First-principles data

| Formula | System | Functional | Remark | Result |
|---|---|---|---|---|
| perfect crystal of bcc Mo | uniaxial tensile strain perpendicular to (112) at 0 K, no Poisson contraction or shear, minimal cell precluding slip, positive in tension | r2SCAN | - | normal stress σ<sub>n</sub> (ε = 18%) 38.9 GPa; normal stress σ<sub>n</sub> (ε = 21%) 40.9 GPa; normal stress σ<sub>n</sub> (ε = 24%) 42.4 GPa; normal stress σ<sub>n</sub> (ε = 27%) 43.3 GPa; normal stress σ<sub>n</sub> (ε = 30%) 44.0 GPa; normal stress σ<sub>n</sub> (ε = 33%) 44.2 GPa |
| perfect crystal of fcc Rh | uniaxial tensile strain perpendicular to (111) at 0 K, no Poisson contraction or shear, minimal cell precluding slip, positive in tension | PBEsol | - | normal stress σ<sub>n</sub> (ε = 0%) 0.0 GPa; normal stress σ<sub>n</sub> (ε = 3%) 15.3 GPa; normal stress σ<sub>n</sub> (ε = 6%) 26.5 GPa; normal stress σ<sub>n</sub> (ε = 9%) 34.3 GPa; normal stress σ<sub>n</sub> (ε = 12%) 39.4 GPa; normal stress σ<sub>n</sub> (ε = 15%) 42.5 GPa |
| Σ9 (114)[1-10] symmetric tilt grain boundary in bcc W | loaded normal to the GB at 0 K, lateral dimensions fixed, 34-site bicrystal, minimum width 4.5 Å, GB spacing 13 Å, 520 eV cutoff, strain relative to the clean bicrystal length, tension positive | RPBE | not fully relaxed | normal stress σ<sub>n</sub> (ε = 14.25%) 21.6 GPa; normal stress σ<sub>n</sub> (ε = 15%) 20.6 GPa |
| Σ = 5 (310) symmetric tilt boundary about [001] in fcc copper decorated with substitutional tellurium | GB doped with 1 Te per 0.20 nm², tension along z (GB normal) at 0 K, ε<sub>xx</sub> = ε<sub>yy</sub> = 0, 40-site bicrystal, min. width 3.6 Å, inter-GB distance 12 Å, ε<sub>zz</sub> referred to the undoped bicrystal length, σ<sub>zz</sub> > 0 for tension | r2SCAN | - | normal stress σ<sub>n</sub> (ε = 0%) -7.1 GPa; normal stress σ<sub>n</sub> (ε = 3%) -1.5 GPa; normal stress σ<sub>n</sub> (ε = 6%) 3.2 GPa; normal stress σ<sub>n</sub> (ε = 9%) 7.1 GPa; normal stress σ<sub>n</sub> (ε = 12%) 9.1 GPa; normal stress σ<sub>n</sub> (ε = 15%) 10.2 GPa |